Simulation summary

- diffusion of the pair of substitutional S and a vacancy on Ru sites along the coincidence interface of RuAl(110) with Si-terminated 3C-SiC(111), near-coincidence 13:20 cell, rotated through 16.1°, SiC layer under 0.8% and -1.3% in-plane strain: RPBE (remark: the same calculation in r2SCAN missed its lab check; an idealized interface; the defect's lowest form includes an antisite, and might come apart; a path might leave an antisite behind) migration barrier along the easiest direction, referenced to bulk 1.40 eV, migration barrier in the easiest direction minus the bulk's, plus the segregation energy -0.07 eV